DFT results

1. MoO2Cl2 on hydroxylated SrO-terminated tetragonal SrTiO3(001) with 3.3 μ2-OH (Sr–OH–Sr) and 3.3 lattice OH per nm², coverage 0.83 per nm², reacted: split into MoO2Cl (on O and Sr) and Cl (on Sr), 1 Mo-Cl bond opened: RPBE-D3//r2SCAN+rVV10 (remark: not checked against measurements; the real surface's reconstruction is left out; the surface is metastable, as it has a lower form; other products may be lower) reactive chemisorption energy, gas-phase reference (negative = exothermic) -2.83 eV
2. β-Si3N4(10-10) surface bearing 4.5 NH2 and 4.5 NH per nm², with adsorbed O2, coverage 0.76 per nm², reacted: split into O (on Si) and NOH2 (with NH2 from the surface, unbound), 1 O-O bond opened: rev-vdW-DF2//r2SCAN+rVV10 (remark: not checked against measurements; other products may be lower) reactive chemisorption energy, gas-phase reference (negative = exothermic) -0.57 eV